Calculated properties

## the reaction CCHCCH2O* + O* → CCHCCHO* + OH* on Ru(10-11)
harmonic transition-state theory on optB88-vdW//rev-vdW-DF2 results
remark: the same calculation in rev-vdW-DF2 missed its lab check on barriers
log10 of the forward rate constant in s⁻¹ at 200 °C, per site at unit coverages: -2.4
log10 of the forward rate constant in s⁻¹ at 300 °C, per site at unit coverages: 0.4
log10 of the forward rate constant in s⁻¹ at 400 °C, per site at unit coverages: 2.3
log10(k_rev/s⁻¹) at 300 °C, per site at unit coverages: 1.0

## decomposition step of surface-bound cyclic CH2CH2CH2CHCH to cyclic CH2CH2CHCHCH plus adsorbed H on Ir(111)
harmonic transition-state theory on r²SCAN+rVV10//rev-vdW-DF2 results
remark: the same calculation in rev-vdW-DF2 missed its lab check on barriers
log10(kf/s⁻¹) at 200 °C: 9.3
log10(kf/s⁻¹) at 300 °C: 10.1
log10(kf/s⁻¹) at 400 °C: 10.6
log10(k_rev/s⁻¹) at 300 °C, per site at unit coverages: 6.4
base-10 logarithm of the reactive sticking coefficient at 300 °C: 0.0